First-principles data

With PBEsol ΔSCF on r2SCAN+rVV10 geometries, we obtain for a Ga atom (in C2H6Ga; bonded to 2 C, and to Ge of the surface) of reacted GaMe3 (split into C2H6Ga (on Ge) and CH3 (on Ge)) on Ge(100)-p(2×2) (clean, buckled dimers) (adsorption density 0.78 nm⁻²) (remark: not checked against measurements; other products may be lower) a ΔE_B(Ga 2p3/2) with Ga bonded to 3 C in gas-phase GaMe3 as zero of -1.46 eV.